Relaxed structures from a DFT study of these cases:
- an As vacancy with added 2 H near the interface of Al2O3 on cation-terminated In0.5Ga0.5As(001)
- an As vacancy near the interface of Al2O3 on cation-terminated In0.5Ga0.5As(001)

They can include metastable forms and reference structures, such as a clean host or a free molecule. Learned potentials proposed many of the starting structures, and made any amorphous part.

A periodic cell (Al58As47Ga28H4In28O98, charge +1), relaxed in r2SCAN:
263
Lattice="11.849 0 0 0 11.7451 0 0.4268 0.5867 31.418" pbc="T T T"
In 6.522 5.644 0.008
In 0.479 0.116 0.055
Ga 9.094 3.147 0.096
O 7.892 10.6 0.138
Ga 2.668 3.329 0.247
In 11.442 6.605 0.268
In 6.147 0.064 0.472
Ga 2.914 9.165 0.84
Ga 8.99 9.279 0.856
As 4.397 4.748 1.525
As 7.665 1.817 1.666
As 10.268 4.715 1.663
As 7.546 7.472 1.748
As 1.698 1.672 1.828
As 1.561 7.469 1.831
As 10.569 10.784 1.888
As 4.429 10.621 2.002
In 0.065 3.223 3.126
In 5.942 3.275 3.085
Ga 9.044 0.371 3.231
Ga 3.122 6.09 3.199
Ga 8.899 6.078 3.247
In 6.014 8.967 3.289
In 0.102 9.119 3.321
Ga 3.026 0.347 3.397
As 1.71 4.639 4.646
As 7.66 10.541 4.633
As 4.486 1.795 4.726
As 10.333 1.841 4.729
As 7.545 4.631 4.705
As 4.358 7.594 4.748
As 10.318 7.576 4.684
As 1.709 10.547 4.805
In 6.066 0.247 6.144
In 0.119 6.135 6.129
Ga 8.982 9.076 6.143
In 11.915 0.311 6.175
Ga 3.063 3.215 6.163
Ga 8.946 3.231 6.197
In 6.004 6.139 6.183
Ga 3.052 9.082 6.243
As 1.699 1.754 7.646
As 10.354 4.686 7.633
As 7.614 7.626 7.639
As 10.332 10.547 7.633
As 7.62 1.728 7.668
As 4.413 4.667 7.654
As 1.675 7.602 7.671
As 4.449 10.559 7.656
Ga 3.068 0.281 9.101
Ga 8.995 0.263 9.12
In 6.014 3.204 9.124
In 11.934 3.206 9.117
Ga 3.051 6.122 9.103
Ga 9 6.158 9.087
In 6.014 9.072 9.13
In 11.92 9.092 9.12
As 10.371 1.723 10.616
As 4.405 1.753 10.61
As 1.684 4.682 10.596
As 7.646 4.685 10.57
As 4.422 7.552 10.582
As 10.37 7.575 10.601
As 7.62 10.545 10.585
As 1.679 10.58 10.575
In 6.062 0.318 12.041
Ga 9.018 3.234 12.043
Ga 3.008 9.024 11.96
Ga 8.979 9.048 12.007
In 12.006 0.319 12.13
Ga 3.026 3.222 12.062
In 6.052 6.12 12.074
In 11.973 6.123 12.114
As 4.383 10.504 13.336
As 10.373 10.486 13.448
As 7.636 1.827 13.524
As 7.665 7.578 13.533
As 4.434 4.628 13.561
As 10.389 4.65 13.608
As 1.67 7.658 13.594
As 1.692 1.873 13.677
Ga 9.07 0.295 14.816
In 6.027 9.159 14.809
Ga 3.042 11.89 14.822
Ga 3.272 6.312 14.891
In 6.012 3.208 15.106
Ga 9.061 6.152 15.071
In 11.708 8.939 15.092
In 11.829 3.2 15.279
As 7.67 10.615 16.17
As 4.688 1.236 16.302
H 2.588 5.524 16.285
As 1.57 10.564 16.268
As 4.619 7.661 16.395
As 10.35 1.482 16.578
As 7.726 4.547 16.551
H 0.632 4.31 16.719
As 10.453 7.33 16.745
Ga 2.897 8.957 17.501
Ga 8.865 9.014 17.517
In 6.497 6.452 17.778
In 1.644 5.569 17.934
Ga 8.927 2.832 18.042
O 1.546 7.673 18.102
In 6.484 11.916 18.091
In 0.408 12.075 18.076
Ga 3.457 1.847 18.179
O 7.41 8.184 18.43
O 1.644 2.01 18.584
O 7.896 1.503 18.953
O 4.394 3.228 18.985
O 3.192 9.92 18.965
H 9.704 3.702 19.056
O 8.747 10.223 19.079
O 3.345 5.877 19.392
O 4.069 0.785 19.633
O 0.832 4.59 19.632
Al 0.861 8.239 19.604
O 5.897 10.484 19.684
Al 4.642 4.743 19.757
O 6.048 5.831 19.756
O 11.294 9.23 19.756
Al 7.277 9.346 19.779
O 11.68 11.678 20.022
Al 1.205 2.899 20.053
Al 10.157 10.661 20.131
Al 4.104 10.804 20.102
O 11.808 7.019 20.576
Al 4.415 2.235 20.723
Al 8.016 1.458 20.775
O 11.505 2.503 20.781
O 2.223 8.247 20.777
O 6.283 2.169 20.942
Al 3.111 6.769 20.903
O 9.593 0.52 21.116
O 2.628 2.913 21.107
Al 0.461 5.474 21.128
O 7.161 8.239 21.2
Al 6.209 6.707 21.327
O 4.778 4.021 21.388
Al 10.891 8.382 21.404
O 9.508 9.605 21.442
O 8.57 3.097 21.5
Al 11.449 0.844 21.65
O 3.233 10.565 21.732
Al 10.311 3.268 21.907
Al 6.754 3.673 21.939
O 2.126 5.617 21.872
O 4.543 6.904 21.885
O 7.377 11.906 21.952
O 10.956 4.913 22.132
O 4.34 1.103 22.214
O 6.94 5.446 22.34
Al 2.151 9.211 22.298
O 1.282 0.907 22.381
Al 3.058 4.09 22.436
O 9.827 7.403 22.466
Al 8.427 8.587 22.533
O 0.329 9.09 22.46
Al 6.019 1.044 22.668
Al 9.002 11.488 22.825
Al 2.871 11.994 22.854
O 10.874 11.447 23.033
O 11.042 2.31 23.208
O 6.532 2.686 23.386
Al 10.286 6.014 23.432
O 2.852 8.079 23.517
O 1.611 3.758 23.593
O 4.158 4.759 23.681
O 8.55 9.977 23.708
Al 1.096 2.05 23.784
Al 3.796 6.562 23.797
Al 11.851 10.247 23.796
O 8.861 1.188 23.946
O 7.587 7.702 23.854
Al 7.274 6 24.035
O 1.85 10.363 23.971
O 8.959 5.179 24.205
O 2.818 1.273 24.356
O 11.747 6.356 24.39
O 6.213 12.194 24.413
Al 7.361 1.777 24.633
Al 1.178 5.115 24.719
O 5.287 6.829 24.683
Al 10.34 1.689 24.889
Al 2.423 8.975 24.996
Al 8.182 8.944 25.127
O 12.115 1.459 25.217
Al 5.055 4.623 25.219
O 6.812 4.79 25.231
O 2.625 5.968 25.212
O 11.048 9.568 25.203
O 6.373 9.55 25.404
O 9.484 7.58 25.55
Al 8.561 4.153 25.697
Al 11.411 7.779 25.671
O 10.267 3.375 25.754
Al 3.709 1.449 25.887
Al 5.414 8.157 25.872
Al 6.101 11.219 25.892
O 4.647 3.012 25.951
O 7.857 2.539 26.083
O 1.265 8.327 26.131
O 3.739 8.763 26.126
O 9.766 0.51 26.265
O 1.054 4.314 26.298
O 4.59 11.801 26.556
O 8.613 9.716 26.704
Al 10.308 10.517 26.686
Al 0.754 1.061 26.835
O 4.545 5.359 26.863
Al 2.636 5.118 27.006
O 11.166 6.579 27.028
O 6.605 7.466 27.048
O 12.11 11.183 27.041
O 2.409 1.496 27.123
Al 11.433 3.681 27.085
Al 9.399 6.662 27.052
O 8.751 5.049 27.241
O 6.966 12.069 27.223
Al 8.486 1.284 27.378
Al 2.615 8.123 27.53
Al 4.874 3.667 27.722
O 11.561 2.082 27.856
O 1.936 6.482 27.942
Al 7.651 8.842 28.038
Al 5.622 6.334 28.091
O 3.123 3.826 28.194
O 10.84 9.457 28.199
O 4.192 7.585 28.326
O 6.289 4.618 28.439
Al 12.132 6.225 28.433
O 6.075 9.708 28.426
Al 5.431 12.122 28.374
O 4.928 2.105 28.471
O 8.837 2.677 28.537
O 8.882 7.468 28.467
O 1.98 9.54 28.64
Al 12.227 10.428 28.603
Al 8.034 4.226 28.712
O 11.774 4.513 28.676
Al 3.094 1.967 28.76
O 9.253 12.058 28.824
Al 10.572 1.43 29.226
O 3.725 11.915 29.155
Al 5.194 8.563 29.401
Al 10.011 8.484 29.459
O 8.453 9.508 29.522
O 6.174 7.105 29.721
O 11.457 7.197 29.669
Al 3.031 10.475 29.743
O 11.771 11.787 29.702
Al 8.092 11.165 29.797
O 6.531 12.028 29.843
O 1.73 2.151 29.913
Al 0.647 3.556 30.023
O 8.327 4.756 30.427
O 10.902 2.695 30.565
O 4.175 9.367 30.559
H 4.129 3.278 30.682
O 1.497 4.673 31.07
O 10.47 8.814 31.181
O 2.134 10.766 31.227

A periodic cell (Al58As47Ga28H4In28O98, charge +1), relaxed in r2SCAN:
263
Lattice="11.849 0 0 0 11.7451 0 0.4268 0.5867 31.418" pbc="T T T"
In 0.475 0.116 0.044
In 6.549 5.619 0.018
Ga 9.117 3.132 0.1
O 7.899 10.596 0.121
Ga 2.666 3.318 0.237
In 11.459 6.593 0.267
In 6.157 0.061 0.447
Ga 8.997 9.276 0.838
Ga 2.927 9.176 0.855
As 4.395 4.749 1.522
As 7.664 1.814 1.661
As 10.273 4.716 1.667
As 7.551 7.474 1.745
As 1.689 1.674 1.825
As 1.566 7.475 1.833
As 10.564 10.788 1.882
As 4.442 10.64 2.005
In 0.065 3.228 3.125
In 5.939 3.275 3.074
Ga 9.037 0.373 3.223
Ga 3.125 6.097 3.192
Ga 8.901 6.085 3.242
In 6.017 8.972 3.28
In 0.099 9.125 3.31
Ga 3.024 0.36 3.389
As 1.702 4.655 4.642
As 7.649 10.553 4.632
As 4.475 1.813 4.723
As 10.32 1.852 4.723
As 7.534 4.64 4.695
As 4.35 7.611 4.744
As 10.311 7.589 4.679
As 1.7 10.561 4.793
In 6.051 0.262 6.135
In 0.11 6.151 6.121
Ga 8.974 9.091 6.131
In 11.903 0.322 6.159
Ga 3.051 3.236 6.153
Ga 8.929 3.242 6.187
In 5.993 6.15 6.167
Ga 3.04 9.103 6.232
As 1.682 1.774 7.629
As 4.393 4.693 7.647
As 10.332 4.708 7.62
As 7.597 7.645 7.622
As 10.316 10.567 7.623
As 7.597 1.747 7.664
As 1.654 7.634 7.664
As 4.426 10.585 7.653
Ga 3.042 0.313 9.092
Ga 8.972 0.278 9.105
In 5.982 3.222 9.113
In 11.909 3.221 9.091
Ga 3.035 6.161 9.085
Ga 8.977 6.183 9.069
In 6.004 9.1 9.108
In 11.897 9.119 9.117
As 7.614 4.714 10.549
As 10.342 1.743 10.592
As 4.382 1.768 10.608
As 1.651 4.719 10.556
As 4.403 7.601 10.568
As 10.325 7.613 10.594
As 1.631 10.635 10.575
As 7.601 10.563 10.58
Ga 3.006 9.111 11.924
In 6.043 0.327 12.041
Ga 8.973 3.241 12.004
Ga 2.978 3.257 12.01
In 6.049 6.177 12.05
Ga 8.94 9.07 12.027
In 11.925 6.142 12.068
In 11.938 0.352 12.151
As 4.373 10.535 13.364
As 7.626 1.835 13.505
As 4.43 4.636 13.498
As 10.33 4.67 13.549
As 1.627 7.713 13.516
As 10.289 10.524 13.494
As 1.643 1.937 13.639
As 7.609 7.633 13.584
Ga 3.364 6.454 14.64
Ga 3.073 0.284 14.788
Ga 8.968 0.305 14.911
In 5.96 9.186 14.926
Ga 8.955 6.084 15.03
In 5.975 3.172 15.066
In 11.771 9.059 15.07
In 11.735 3.228 15.236
As 1.619 10.674 16.23
As 7.434 10.795 16.34
As 4.526 1.424 16.362
As 7.668 4.535 16.533
As 4.5 7.566 16.456
As 10.368 1.472 16.6
H 0.353 4.652 16.578
As 10.315 7.475 16.628
H 2.786 4.32 16.984
Ga 2.79 8.96 17.464
Ga 8.728 9.149 17.537
Ga 3.19 2.951 17.64
In 6.459 6.408 17.836
Ga 8.886 2.781 18.034
In 0.322 5.992 18.01
In 0.562 0.423 18.11
O 1.469 7.754 18.114
In 6.052 0.387 18.361
O 7.357 8.171 18.4
O 1.64 2.204 18.497
O 7.848 1.481 18.944
O 4.471 3.248 18.978
H 9.65 3.726 19.003
O 2.71 9.875 19.092
O 8.716 10.182 19.158
O 3.516 5.984 19.49
O 4.26 0.642 19.605
O 0.733 4.708 19.627
Al 1.167 8.589 19.652
O 5.678 10.22 19.652
Al 4.685 4.773 19.801
O 6.177 5.775 19.82
Al 7.191 9.305 19.779
O 11.415 9.337 19.784
Al 1.183 3.018 19.997
O 11.697 11.776 19.994
Al 3.953 10.703 20.105
Al 10.194 10.69 20.134
O 11.932 7.114 20.488
Al 4.388 2.193 20.592
Al 8.041 1.466 20.769
O 11.517 2.556 20.767
O 6.295 2.151 20.913
O 2.346 8.252 20.948
O 2.623 2.962 21.029
Al 3.207 6.766 20.973
O 9.617 0.53 21.111
Al 0.521 5.582 21.162
O 7.225 8.217 21.203
O 4.806 3.991 21.402
Al 6.266 6.695 21.381
Al 10.983 8.414 21.368
O 8.592 3.107 21.48
O 9.595 9.633 21.47
Al 11.467 0.9 21.654
O 3.202 10.592 21.781
Al 10.333 3.321 21.896
Al 6.734 3.668 21.918
O 2.172 5.626 21.915
O 7.383 11.887 21.912
O 4.622 6.912 22
O 11.004 4.964 22.131
O 4.322 1.174 22.184
O 1.299 0.942 22.381
Al 3.108 4.072 22.424
O 6.981 5.417 22.372
O 9.906 7.414 22.439
Al 2.196 9.217 22.437
Al 8.499 8.581 22.519
O 0.375 9.093 22.492
Al 6.014 1.054 22.61
Al 9.027 11.466 22.8
Al 2.895 12.06 22.837
O 10.905 11.468 23.044
O 11.05 2.329 23.192
O 6.551 2.67 23.359
Al 10.328 6.039 23.445
O 1.648 3.754 23.594
O 2.913 8.088 23.628
O 4.189 4.749 23.697
O 8.572 9.967 23.706
Al 1.11 2.064 23.79
Al 3.851 6.557 23.819
O 7.632 7.681 23.834
Al 11.862 10.251 23.817
O 8.87 1.165 23.924
Al 7.334 5.977 24.046
O 1.851 10.344 24.049
O 9.014 5.172 24.214
O 2.833 1.282 24.361
O 11.793 6.364 24.405
O 6.207 12.179 24.373
Al 7.366 1.756 24.601
Al 1.222 5.109 24.722
O 5.321 6.793 24.751
Al 10.35 1.662 24.864
Al 8.2 8.928 25.118
Al 2.444 8.984 25.087
O 12.125 1.446 25.209
Al 5.089 4.644 25.236
O 6.855 4.771 25.241
O 11.063 9.551 25.218
O 2.665 5.944 25.251
O 6.384 9.526 25.404
O 9.504 7.559 25.551
Al 8.589 4.124 25.694
Al 11.44 7.769 25.692
O 10.282 3.343 25.75
Al 3.73 1.456 25.884
Al 5.429 8.143 25.911
Al 6.105 11.208 25.855
O 4.672 3.016 25.96
O 7.872 2.506 26.063
O 1.282 8.313 26.198
O 3.763 8.755 26.212
O 9.783 12.229 26.248
O 1.07 4.298 26.298
O 4.601 11.793 26.541
O 8.626 9.688 26.707
Al 10.319 10.497 26.69
Al 0.768 1.045 26.825
O 4.575 5.348 26.902
Al 2.658 5.1 27.015
O 11.182 6.559 27.035
O 12.128 11.169 27.049
O 2.423 1.486 27.117
Al 11.449 3.66 27.074
Al 9.416 6.638 27.052
O 6.616 7.455 27.087
O 8.78 5.018 27.244
O 6.975 12.041 27.199
Al 8.496 1.253 27.349
Al 2.632 8.093 27.59
Al 4.896 3.653 27.731
O 11.578 2.064 27.854
O 1.954 6.448 27.976
Al 7.665 8.816 28.044
Al 5.638 6.315 28.129
O 3.139 3.804 28.203
O 10.854 9.441 28.206
Al 12.143 6.199 28.439
O 4.202 7.553 28.395
O 6.094 9.693 28.45
Al 5.442 12.1 28.352
O 4.944 2.085 28.469
O 8.866 2.643 28.533
O 6.316 4.595 28.465
O 8.902 7.444 28.469
Al 12.236 10.417 28.612
Al 8.062 4.199 28.712
O 11.776 4.489 28.673
O 1.985 9.521 28.681
Al 3.108 1.95 28.752
O 9.26 12.024 28.798
O 3.737 11.897 29.144
Al 10.557 1.425 29.207
Al 5.217 8.553 29.433
Al 10.027 8.463 29.459
O 8.469 9.481 29.531
O 11.467 7.174 29.675
O 11.764 11.778 29.707
O 6.205 7.096 29.75
Al 3.045 10.468 29.758
Al 8.097 11.142 29.777
O 6.544 12.019 29.826
O 1.749 2.137 29.918
Al 0.656 3.536 30.012
O 8.354 4.734 30.43
O 10.911 2.677 30.566
O 4.196 9.371 30.585
H 4.149 3.274 30.693
O 1.495 4.659 31.064
O 10.487 8.801 31.184
O 2.153 10.779 31.243

A periodic cell (Al58As47Ga28H4In28O98, charge +1), relaxed in r2SCAN:
263
Lattice="11.849 0 0 0 11.7451 0 0.4268 0.5867 31.418" pbc="T T T"
In 6.542 5.634 0.017
In 0.481 0.119 0.053
Ga 9.113 3.144 0.106
O 7.89 10.597 0.136
Ga 2.673 3.334 0.246
In 11.46 6.597 0.275
In 6.15 0.07 0.456
Ga 2.921 9.179 0.846
Ga 8.995 9.28 0.848
As 4.389 4.77 1.515
As 7.655 1.829 1.655
As 10.263 4.727 1.666
As 7.538 7.484 1.739
As 1.684 1.687 1.822
As 1.559 7.489 1.831
As 10.557 10.802 1.878
As 4.425 10.651 1.996
In 0.053 3.234 3.119
In 5.927 3.289 3.065
Ga 9.027 0.388 3.215
Ga 3.113 6.112 3.187
Ga 8.886 6.096 3.236
In 6.002 8.985 3.27
In 0.088 9.138 3.305
Ga 3.011 0.371 3.385
As 1.685 4.672 4.624
As 7.633 10.569 4.612
As 4.46 1.829 4.708
As 10.303 1.867 4.712
As 7.517 4.656 4.683
As 4.334 7.628 4.731
As 10.293 7.604 4.662
As 1.683 10.578 4.783
In 6.034 0.276 6.116
In 11.883 0.337 6.148
Ga 3.034 3.258 6.132
In 0.084 6.159 6.103
Ga 8.954 9.107 6.112
Ga 8.911 3.26 6.173
In 5.976 6.167 6.154
Ga 3.022 9.121 6.218
As 1.653 1.811 7.598
As 7.575 1.765 7.637
As 4.374 4.71 7.625
As 10.298 4.733 7.607
As 1.634 7.64 7.631
As 7.574 7.668 7.599
As 4.403 10.609 7.629
As 10.292 10.582 7.601
Ga 3.021 0.361 9.049
Ga 8.942 0.294 9.078
In 5.967 3.242 9.09
In 11.881 3.25 9.071
Ga 3.013 6.178 9.061
Ga 8.936 6.205 9.06
In 5.976 9.116 9.082
In 11.867 9.11 9.077
As 1.629 4.74 10.531
As 7.553 4.756 10.544
As 4.378 7.619 10.536
As 1.62 10.647 10.482
As 7.564 10.587 10.546
As 4.362 1.799 10.578
As 10.301 1.773 10.555
As 10.296 7.627 10.575
Ga 2.993 9.16 11.862
In 11.901 0.312 12.039
In 6.013 0.353 12.016
Ga 2.975 3.299 11.987
Ga 8.92 3.272 11.966
Ga 8.896 9.09 11.989
In 5.95 6.179 12.078
In 11.932 6.187 12.05
As 4.367 10.547 13.338
As 1.61 7.83 13.425
As 10.193 10.609 13.431
As 1.655 1.854 13.514
As 7.553 1.893 13.479
As 10.318 4.69 13.508
As 7.584 7.626 13.537
As 4.3 4.708 13.562
Ga 3.063 6.418 14.808
Ga 3.056 12.008 14.786
Ga 8.922 0.406 14.913
In 11.536 2.856 14.916
In 11.647 9.095 14.941
In 5.953 9.18 14.885
Ga 8.944 6.107 15.003
In 5.912 3.239 15.054
As 1.567 10.621 16.157
As 4.517 1.425 16.346
As 7.452 10.774 16.303
As 4.513 7.615 16.439
As 7.673 4.537 16.512
As 10.425 1.32 16.647
As 10.357 7.438 16.559
In 1.094 6.227 16.737
H 2.36 4.052 17.194
Ga 2.88 9.077 17.489
Ga 8.785 9.137 17.493
Ga 3.142 2.801 17.74
In 6.461 6.424 17.795
Ga 8.951 2.749 17.96
O 1.541 7.852 18.058
In 6.14 0.381 18.296
O 7.43 8.147 18.379
In 1.197 11.638 18.511
O 1.755 1.901 18.731
O 7.891 1.496 18.946
H 9.715 3.704 18.949
O 4.466 3.248 18.989
O 2.907 10.236 18.965
O 8.766 10.162 19.134
H 11.716 4.411 19.315
O 3.476 5.947 19.473
O 4.437 0.689 19.632
Al 0.911 8.175 19.632
O 0.734 4.49 19.747
O 5.781 10.207 19.68
Al 4.688 4.778 19.788
O 6.162 5.797 19.793
O 11.338 9.175 19.771
Al 7.267 9.269 19.762
Al 10.211 10.623 20.142
Al 4.129 10.771 20.148
O 11.788 11.599 20.135
Al 1.242 2.761 20.164
Al 4.481 2.211 20.62
O 11.874 6.979 20.628
Al 8.073 1.453 20.766
O 11.504 2.444 20.824
O 2.3 8.268 20.779
O 6.346 2.171 20.946
Al 3.204 6.783 20.932
O 9.644 0.481 21.109
O 2.69 2.918 21.118
O 7.25 8.191 21.202
Al 0.544 5.477 21.267
O 4.84 4.004 21.401
Al 6.271 6.685 21.359
Al 10.941 8.364 21.433
O 8.626 3.082 21.51
O 9.588 9.603 21.494
Al 11.471 0.804 21.706
O 3.249 10.575 21.757
Al 6.78 3.668 21.943
O 2.208 5.612 21.906
O 7.41 11.892 21.932
Al 10.343 3.247 21.959
O 4.618 6.925 21.96
O 4.363 1.134 22.204
O 11.004 4.89 22.192
Al 2.185 9.209 22.328
O 1.324 0.926 22.393
Al 3.159 4.067 22.447
O 6.992 5.424 22.375
O 9.875 7.38 22.488
Al 8.477 8.566 22.544
O 0.373 9.07 22.487
Al 6.051 1.053 22.64
Al 9.028 11.454 22.822
Al 2.921 12.026 22.864
O 10.907 11.437 23.085
O 11.081 2.295 23.251
O 6.576 2.677 23.389
Al 10.318 6.004 23.478
O 2.888 8.072 23.54
O 1.662 3.754 23.594
O 4.218 4.755 23.702
O 8.569 9.959 23.722
Al 1.133 2.052 23.815
Al 3.857 6.561 23.799
Al 11.884 10.226 23.827
O 8.893 1.161 23.945
O 7.62 7.682 23.864
O 1.875 10.351 24.001
Al 7.319 5.978 24.061
O 8.998 5.155 24.234
O 2.852 1.279 24.373
O 11.797 6.346 24.407
O 6.235 12.18 24.395
Al 7.392 1.755 24.625
Al 1.233 5.104 24.732
O 5.32 6.807 24.735
Al 10.371 1.657 24.904
Al 2.455 8.965 25.019
Al 8.203 8.925 25.137
O 12.152 1.445 25.242
O 2.675 5.953 25.233
O 11.074 9.544 25.226
Al 5.091 4.644 25.251
O 6.85 4.78 25.266
O 6.395 9.535 25.416
O 9.514 7.553 25.556
Al 8.591 4.127 25.718
Al 11.446 7.763 25.691
O 10.293 3.348 25.771
Al 3.74 1.458 25.904
Al 5.438 8.148 25.905
Al 6.12 11.211 25.878
O 4.672 3.022 25.971
O 7.884 2.51 26.085
O 1.297 8.312 26.151
O 3.766 8.76 26.154
O 1.089 4.3 26.307
O 9.793 12.231 26.274
O 4.615 11.798 26.556
O 8.64 9.689 26.716
Al 10.332 10.496 26.701
Al 0.783 1.045 26.859
O 4.575 5.358 26.902
Al 2.668 5.11 27.025
O 11.194 6.566 27.042
O 2.437 1.493 27.138
Al 11.466 3.664 27.088
Al 9.427 6.643 27.065
O 6.633 7.458 27.075
O 12.136 11.168 27.057
O 6.988 12.048 27.217
O 8.787 5.026 27.259
Al 8.505 1.26 27.377
Al 2.638 8.113 27.551
Al 4.902 3.662 27.742
O 11.585 2.07 27.872
O 1.962 6.47 27.963
Al 5.649 6.327 28.118
Al 7.674 8.823 28.051
O 3.149 3.818 28.216
O 10.862 9.444 28.215
Al 12.158 6.212 28.448
O 4.215 7.581 28.35
O 6.102 9.7 28.444
Al 5.45 12.11 28.365
O 4.953 2.095 28.479
O 6.321 4.607 28.463
O 8.908 7.45 28.478
O 8.867 2.653 28.55
Al 0.394 10.42 28.623
Al 8.064 4.208 28.724
O 11.793 4.5 28.68
O 1.996 9.529 28.658
Al 3.119 1.962 28.773
O 9.265 12.036 28.823
Al 10.567 1.431 29.227
O 3.746 11.907 29.157
Al 5.216 8.562 29.42
Al 10.032 8.469 29.471
O 8.473 9.489 29.536
O 6.196 7.103 29.74
O 11.475 7.185 29.68
Al 3.048 10.472 29.749
O 11.774 11.784 29.711
Al 8.099 11.148 29.793
O 6.546 12.023 29.835
O 1.75 2.145 29.923
Al 0.661 3.546 30.026
O 8.351 4.75 30.436
O 10.915 2.69 30.575
O 4.193 9.37 30.574
H 4.144 3.272 30.699
O 1.503 4.676 31.066
O 10.487 8.806 31.193
O 2.143 10.773 31.226
